Computed values

## PbPu<sub>2</sub>O<sub>6</sub> (space group C2/m)
r2SCAN results
nearest neighbours (Pu–O): 1.89 Å
nearest neighbours (Pb–O): 2.53 Å

## 6H-CsNiF3 (space group P63/mmc)
r2SCAN+U results
nearest neighbours (Ni–F): 2.03 Å
nearest neighbours (Cs–F): 3.02 Å

## Mo2Pt9Cu (space group P4/mmm)
r2SCAN results
nearest neighbours (Mo–Pt): 2.69 Å
nearest neighbours (Pt–Cu): 2.76 Å
nearest neighbours (Pt–Pt): 2.76 Å

## CuAg2Zn6 (space group Cmmm)
r2SCAN results
nearest neighbours (Cu–Zn): 2.46 Å
nearest neighbours (Ag–Zn): 2.74 Å

## half-Heusler MgAuSn
r2SCAN results
nearest neighbours (Au–Sn): 2.79 Å
nearest neighbours (Mg–Au): 2.79 Å

## La5Y6Sc (space group C2/m)
r2SCAN results
nearest neighbours (La–Sc): 3.55 Å
nearest neighbours (Y–Y): 3.58 Å
nearest neighbours (La–Y): 3.59 Å
nearest neighbours (La–La): 3.63 Å

## Ti<sub>3</sub>ZnC (space group Pm-3m)
r2SCAN results
nearest neighbours (Ti–C): 2.07 Å
nearest neighbours (Ti–Zn): 2.93 Å

## CaMnTeO<sub>6</sub> (space group P-31c)
r2SCAN+U results
nearest neighbours (Mn–O): 1.91 Å
nearest neighbours (Te–O): 1.93 Å
nearest neighbours (Ca–O): 2.38 Å

## CuAu<sub>2</sub>F<sub>6</sub> (space group C2/c)
r2SCAN results
nearest neighbours (Cu–F): 1.89 Å
nearest neighbours (Au–F): 1.93 Å

## CsTbS<sub>2</sub> (space group P6<sub>3</sub>/mmc)
r2SCAN+rVV10 results
nearest neighbours (Tb–S): 2.78 Å
nearest neighbours (Cs–S): 3.45 Å

## Cs<sub>4</sub>(O<sub>2</sub>)<sub>6</sub>Cl (space group Im-3)
r2SCAN results
nearest neighbours (O–O): 1.26 Å
nearest neighbours (Cs–O): 3.10 Å
nearest neighbours (Cs–Cl): 3.96 Å

## W<sub>5</sub>RhIr<sub>6</sub> (space group Immm)
r2SCAN results
nearest neighbours (W–Ir): 2.73 Å
nearest neighbours (Rh–Ir): 2.75 Å

## Ca<sub>6</sub>Au<sub>3</sub>Zn (space group P2<sub>1</sub>/m)
r2SCAN results
nearest neighbours (Au–Zn): 2.82 Å
nearest neighbours (Ca–Au): 2.93 Å

## YRh<sub>4</sub>Ge<sub>6</sub> (space group I-42m)
r2SCAN results
nearest neighbours (Rh–Ge): 2.37 Å
nearest neighbours (Y–Rh): 3.04 Å

## PbInSe<sub>2</sub> (space group Cm)
r2SCAN+rVV10 results
nearest neighbours (In–Se): 2.56 Å
nearest neighbours (Pb–Se): 2.88 Å

## CaHfO3 (space group P4mm)
r2SCAN results
nearest neighbours (Hf–O): 1.97 Å
nearest neighbours (Ca–O): 2.43 Å

## C19H24Cl2N2O9 (space group P1)
r2SCAN+rVV10 results
nearest neighbours (H–O): 0.97 Å
nearest neighbours (H–N): 1.03 Å
nearest neighbours (C–H): 1.08 Å
nearest neighbours (C–C): 1.33 Å
nearest neighbours (C–N): 1.33 Å
nearest neighbours (O–Cl): 1.44 Å

## Zr<sub>3</sub>Rh<sub>4</sub>P<sub>4</sub> (space group Immm)
r2SCAN results
nearest neighbours (Rh–P): 2.30 Å
nearest neighbours (Zr–P): 2.75 Å

## W<sub>4</sub>Ir<sub>5</sub>Zn (space group P4/mmm)
r2SCAN results
nearest neighbours (Ir–Zn): 2.67 Å
nearest neighbours (W–Ir): 2.68 Å

## neltnerite (CaMn<sub>6</sub>SiO<sub>12</sub>)
r2SCAN+U results
nearest neighbours (Si–O): 1.62 Å
nearest neighbours (Mn–O): 1.88 Å
nearest neighbours (Ca–O): 2.29 Å

## Rb3AsBr6 (space group P21/c)
r2SCAN+rVV10 results
nearest neighbours (As–Br): 2.65 Å
nearest neighbours (Rb–Br): 3.27 Å

## Cs<sub>3</sub>Sr<sub>2</sub>CaCl<sub>9</sub> (space group P-3m1)
r2SCAN+rVV10 results
nearest neighbours (Ca–Cl): 2.68 Å
nearest neighbours (Sr–Cl): 2.81 Å
nearest neighbours (Cs–Cl): 3.90 Å

## Y<sub>4</sub>Rh<sub>2</sub>Ag (space group R-3m)
r2SCAN results
nearest neighbours (Y–Rh): 2.91 Å
nearest neighbours (Y–Ag): 3.03 Å

## La4Bi2S9 (space group Pnma)
r2SCAN+rVV10 results
nearest neighbours (Bi–S): 2.68 Å
nearest neighbours (La–S): 2.81 Å